DFT results

With HSE06, we obtain for ZrGaIn2 (I4/mmm, No. 139) a formation energy per atom of -0.41 eV per atom.